{"formula": "pristine TiN(100)", "case": "reaction triazole → C2H3N3* (with its ring open; triazole = 1,2,4-triazole), lateral cell area: 1.16 nm²", "xc": "optB88-vdW//r2SCAN+rVV10", "remark": "r2SCAN+rVV10 missed its lab check on barriers", "activation barrier from the adsorbed state [eV]": 1.14, "ΔETS (vs. separated reactants) [eV]": 0.04}
{"formula": "the aqueous cleavage of the Si-O bond of Si(CH3)3-OH (a cluster model of a low-k organosilicate) by F⁻", "case": "3 further explicit waters, etchant at 1 mol/L, associative path", "xc": "PBE0-D3(BJ)/SMD//B3LYP-D4", "remark": "this method missed its lab check", "ΔG‡(25 °C, largest rise from reactants or any earlier minimum) [kJ/mol]": 98.6, "log10 of the Eyring rate constant per bond (s⁻¹) at 25 °C and 1 M etchant": -4.5}
{"formula": "oxidative attack of H2O2 on the Si–Si bond of SiH(SiH3)(OH)–SiH3 (a cluster representing silicon) in water", "case": "3 additional explicit water molecules, 1 M etchant, stepwise oxidation, alternative to the lowest pathway found", "xc": "r2SCAN-D4/SMD//B3LYP-D4", "remark": "this method missed its lab check", "ΔG‡(25 °C, largest rise from reactants or any earlier minimum) [kJ/mol]": 61.2}
{"formula": "a free-standing (001) film of 6 cation layers cut from monoclinic (P21/c) HfO2", "case": "with 1 H2O taken up on each face per 26 Å² cell", "xc": "PBEsol on r2SCAN+rVV10 geometries", "remark": "not checked against measurements", "energy with respect to the bulk monoclinic (P21/c) phase and isolated H2O at 0 K [meV per cation]": 116.6}
{"formula": "the gas-phase dissociative ionization e⁻ + Mo(CO)4(N2) → Mo(CO)3(N2) + CO⁺ + 2 e⁻", "xc": "B2GP-PLYP-D3(BJ)//ωB97X-D3(BJ)", "remark": "not checked against measurements", "thermochemical reaction threshold ΔE(0 K) [eV]": 15.68}
{"formula": "bare Mo(110)", "case": "reaction Mo(cht)(CO)3 → Mo(cht)(CO)2* + CO* (Mo(cht)(CO)3 = tricarbonyl(cycloheptatriene)molybdenum), 1.12 nm² cell", "xc": "RPBE//r2SCAN+rVV10", "remark": "not checked against measurements", "energy of the adsorbed products relative to the separated reactants, with surface annealing [eV]": -2.84}
{"formula": "amorphous Al2O3 surface with an OH density of 7.2 nm⁻²", "case": "reaction O-H* + Ru(C6H6)(chd) → O-Ru(chd)(C6H6·H)* (Ru(C6H6)(chd) = (benzene)(1,3-cyclohexadiene)ruthenium), 1.11 nm² slab cell, gas phase at 10 Pa", "xc": "transition-state theory on rev-vdW-DF2//r2SCAN+rVV10", "remark": "this method missed its lab check on sticking probabilities; a lower path may exist; includes a surface proton's move; one patch of a glass that a learned potential made; the slab has a lower form; with estimated vibrations", "log10 of the rate constant from the adsorbed state in s⁻¹ at 250 °C": -7.4}
{"formula": "transition state of the gas-phase ligand exchange Cu(acac)2 + SiH2Cl2 → CuH(acac) + SiHCl2OC(CH3)(CHC(CH3)(O))", "case": "doublet path; acac: acetylacetonate", "xc": "ωB97X-D3(BJ)", "magnitude of ν_imag [1/cm]": 35, "Cu···Si separation in the additional bonding contact between the reactants [Å]": 2.64, "Cu-Si MBO (additional reactant–reactant bond)": 0.27, "Hirshfeld partial charge summed over the first reactant's atoms [e]": 0.31, "excess of spin-up over spin-down electrons on the first reactant's atoms": 0.90}
{"formula": "the gas-phase protolysis MoO2I2 + N2H4 → MoO2(NH2NH)I + HI", "xc": "ωB97M-V//ωB97X-D3(BJ)", "remark": "this method missed its lab check on activation energies", "enthalpy of the singlet transition state for step 2 of 2 relative to the separated reactants at 298 K [kJ/mol]": -2.7}
{"formula": "monoclinic HfO2, space group P21/c, doped with aluminum (6.25% of cation sites) and containing 1.56% compensating oxygen vacancies", "case": "εxx = εyy = -2% referred to the polar phase's (001) plane, this phase's own lowest-energy orientation, one SQS realization, Hf30Al2O63", "xc": "r2SCAN+rVV10", "mean atomic charge of Al from Bader analysis [e]": 2.59, "mean atomic charge of Hf from Bader analysis [e]": 2.71, "mean atomic charge of O from Bader analysis [e]": -1.37}
{"formula": "phosphorus-doped 2H-MoSe2 (P63/mmc) at a doping concentration of 2.0×10²¹ cm⁻³ (6.25% of Se sites)", "case": "layered crystal in bulk form, ordered neutral dopants, lattice vectors from the r2SCAN+rVV10-relaxed undoped crystal", "xc": "r2SCAN+rVV10", "remark": "not checked against measurements", "mean stress-free linear lattice strain [%]": -0.408, "c-axis lattice strain upon cell relaxation [%]": -1.561, "lattice strain perpendicular to the c axis upon cell relaxation [%]": 0.168, "(Δa/a)/N_dopant [Å^3]": -2.02, "computed ΔEg from dopant-induced strain only [eV]": -0.081}
{"formula": "pristine GaN(10-10)", "case": "Cl atom (bonded to Ga of the surface) of the adsorbed product of the step MoO2Cl2 → MoO2Cl* + Cl*, surface coverage 1.01 nm⁻²", "xc": "HSE06 ΔSCF on r2SCAN+rVV10 geometries", "remark": "not checked against measurements; the product may have lower forms", "Cl 2p3/2 BE shift (reference: Cl attached to Mo in MoO2Cl2 vapor) [eV]": -3.59}
{"formula": "α-cristobalite SiO2(101) with 4.9 F per nm²", "case": "ligand transfer F* + HCl → Cl* + HF, which hands Cl to a top Si atom (originally bonded to 3 O and 1 F), 1.63 nm² cell", "xc": "r2SCAN+rVV10", "equilibrium length of the newly formed Cl-Si bond in the optimized product structure [Å]": 2.01}
{"formula": "freestanding (0001)-oriented film of wurtzite AlN (P63mc, 6 cation layers thick)", "case": "(2×2) surface cell of 33 Å², F⁻ added to the positive face and H⁺ to the negative face, 3 of each", "xc": "r2SCAN+rVV10", "remark": "not checked against measurements; sensitive to the arrangement of H", "ΔE_vac (P+ surface minus P− surface) [eV]": 5.37}
{"formula": "regular In–O bond near the a-SiO2/a-InGaZnO4 interface (model 2)", "case": "0.4 Å into the amorphous SiO2 from interface 1, total charge 0, reaction: among the atoms of In-O + H2, a step that breaks H-H and forms In-H and O-H", "xc": "r2SCAN meta-GGA", "remark": "one path at one site in one model; not checked against measurements", "energy change from the isolated neutral site and gaseous H2 to the initial state [eV]": 0.11, "EFS relative to neutral site + H2(g) [eV]": 1.46}
{"formula": "gas-phase InBr3⁺ production via e⁻ + InBr3(C2H4) → InBr3⁺ + C2H4 + 2e⁻", "xc": "CCSD(T)//ωB97X-D3(BJ)", "remark": "not checked against measurements", "thermochemical reaction threshold ΔE(0 K) [eV]": 10.76}